Calculated properties

Task: estimate the LDA result for Hf3SnO8 (Amm2, No. 38) (+1.2% biaxial strain in the (001) plane).
Answer: longest Sn–neighbour distance in the first coordination sphere 2.070 Å and out-of-plane strain normal to (001) -0.559 %

Task: estimate the PBEsol result for SnSi11 (Cm, No. 8) (+1.5% biaxial strain in the (001) plane).
Answer: longest Sn–neighbour distance in the first coordination sphere 2.567 Å and out-of-plane strain normal to (001) -1.131 %

Q: What does LDA give for ordered Sn0.25Ge0.75O2 (C2/m, No. 12) (-1% uniaxial strain along [001])?
A: The longest Sn–neighbour distance in the first coordination sphere is 2.017 Å and the average transverse strain is 0.367 %.

Task: estimate the PBE result for SnSi2O6 (C222) (at 7.5 GPa).
Answer: longest Sn–neighbour distance in the first coordination sphere 1.931 Å and relative change in volume ΔV/V0 -9.538 %

Q: What does PBE give for Sn3GeSi2N8 (Pm) (+1.5% biaxial strain in the (001) plane)?
A: The longest Sn–neighbour distance in the first coordination sphere is 2.097 Å and the out-of-plane strain normal to (001) is -1.230 %.

Task: estimate the r2SCAN result for SnPbHf2O6 (Amm2, No. 38) (+2% biaxial strain in the (010) plane).
Answer: longest Sn–neighbour distance in the first coordination sphere 2.160 Å and out-of-plane strain normal to (010) -1.492 %

Task: estimate the PBEsol result for La2MnSnO6 (C2/m, No. 12) (+1% uniaxial strain along [100]).
Answer: longest Sn–neighbour distance in the first coordination sphere 2.086 Å and average transverse strain -0.298 %

Q: What does rev-vdW-DF2 give for PtP2SnSe6 (C2, No. 5) (+1% uniaxial strain along [001])?
A: The longest Sn–neighbour distance in the first coordination sphere is 3.270 Å and the average transverse strain is -0.139 %.

Q: What does PBEsol give for Al8C3Sn3 (C2/m) (at 5 GPa)?
A: The longest Sn–neighbour distance in the first coordination sphere is 3.207 Å and the relative change in volume ΔV/V0 is -5.641 %.

Q: What does PBE give for ordered Sn0.5Ge0.5O2 (Pmn21, No. 31) (+0.5% uniaxial strain along [100])?
A: The longest Sn–neighbour distance in the first coordination sphere is 2.099 Å and the average transverse strain is -0.175 %.

Task: estimate the PBE+D3(BJ) result for SnPtTe4 (P2/m) (+2% uniaxial strain along [010]).
Answer: longest Sn–neighbour distance in the first coordination sphere 3.001 Å and average transverse strain -0.676 %

Task: estimate the PBE result for Cu4SnSiO8 (P2/m, No. 10) (+1.5% biaxial strain in the (001) plane).
Answer: longest Sn–neighbour distance in the first coordination sphere 2.202 Å and out-of-plane strain normal to (001) -1.039 %

Q: What does r2SCAN give for HfSnO4 (Pmma, No. 51) (-3% biaxial strain in the (100) plane)?
A: The longest Sn–neighbour distance in the first coordination sphere is 2.085 Å and the out-of-plane strain normal to (100) is 2.152 %.

Task: estimate the PBEsol result for Pb4SnTe5 (C2/m, No. 12) (-0.5% biaxial strain in the (100) plane).
Answer: longest Sn–neighbour distance in the first coordination sphere 3.156 Å and out-of-plane strain normal to (100) 0.469 %

Task: estimate the PBE result for Ag4In2SnSb (Pmm2, No. 25) (at 4.5 GPa).
Answer: longest Sn–neighbour distance in the first coordination sphere 3.231 Å and relative change in volume ΔV/V0 -6.742 %

Task: estimate the PBEsol result for ordered Si0.5Sn0.5 (Cm, No. 8) (+2% biaxial strain in the (001) plane).
Answer: longest Sn–neighbour distance in the first coordination sphere 2.836 Å and out-of-plane strain normal to (001) -1.601 %